DFT results

Calculations on Bi2Sb2STe5 (P2/m) (+1% biaxial strain in the (001) plane) with HSE06+D3 yield a calculated band gap of 0.42 eV.

With HSE06, we obtain for LiHg2TlTe4 (C2) a calculated band gap of 0.71 eV.

Calculations on Cu2ZnGaTe4 (C2) with HSE06 yield a calculated band gap of 0.00 eV.

With PBEsol+SOC, we obtain for NbSi2O6 (P-31m) (+1.5% uniaxial strain along [0001]) a calculated band gap of 0.00 eV.

Calculations on GeS2 (P63/mmc) with r2SCAN+D3(BJ) yield a calculated band gap of 0.00 eV. In the lab, GeS2 (amorphous, glass) shows an optical gap of 3.2 eV (approximate).

With r2SCAN, we obtain for Au7Ni2Sn2Sb (P-3m1) (at 12 GPa) a calculated band gap of 0.00 eV.

Calculations on TiVS2Se2 (P-3m1) with r2SCAN+rVV10 yield a calculated band gap of 0.00 eV.

With B1WC, we obtain for Cd3S2Te (Cc) a calculated band gap of 1.60 eV.

Calculations on GdNiO2 (R-3m) with MGGAC yield a calculated band gap of 0.00 eV.

With r2SCAN, we obtain for TiWCo6 (Fm-3m) a calculated band gap of 0.00 eV.

Calculations on CuZn2P2O8 (P-1) (-3.6% biaxial strain in the (100) plane) with HSE06 yield a calculated band gap of 3.76 eV.

Calculations on Pt2Ni2GeSi (P4mm) with HSE06 yield a calculated band gap of 0.00 eV.

Calculations on Y3ZrRh4 (P4/mmm) (-1% biaxial strain in the (001) plane) with r2SCAN yield a calculated band gap of 0.00 eV.

Calculations on Sr2RuFeS6 (C2/m) with HSE12 yield a calculated band gap of 0.00 eV.

With DSH, we obtain for InGaZnO4 (R3m) a calculated band gap of 4.10 eV. In the lab, InGaZnO4 (R-3m) shows a band gap of 3.5 eV (single crystal).

Calculations on LaAlO (P4/nmm) (+1% biaxial strain in the (001) plane) with PBEsol yield a calculated band gap of 0.00 eV.